DFT results

PdSi (palladium monosilicide) [Pnma, no. 62], randomly placed Pd vacancies, 6.2 defects per 100 lattice sites, i.e. 12% of the Pd sublattice by DFT (PBEsol) (remark: a cell changed shape, which a film might not allow) → typical Pd–Pd nearest-neighbor distance 2.85 angstrom, typical nearest-neighbor distance from Pd to Si 2.42 angstrom, typical Si–Si nearest-neighbor distance 2.68 angstrom